[SevenNet-0 (machine-learned potential)] ordered AlP0.25As0.25Sb0.5 [R3m], neutral Sb-on-Al antisite (next to 1 As and 3 P), vs. pure elements, 32 atoms/cell: E_form = 1.42 eV
[PET-MAD-S 1.6+D3(BJ) (machine-learned potential)] Ga2AlAs3 [Cc], neutral As vacancy (site 2 of 3), 48-atom cell, from the pure elements: E_form = 3.73 eV
[SOGGA11] Y8SbTe4Se3 [R-3m], neutral C interstitial, 32-atom cell, from the pure elements (remark: doubtful: it includes the strain energy of another functional's geometry): E_form = 1.99 eV
[DFT-r2SCAN] Ta2O5 [Cmcm], neutral O vacancy (site 2 of 3), 42-atom cell, O-rich: E_form = 5.87 eV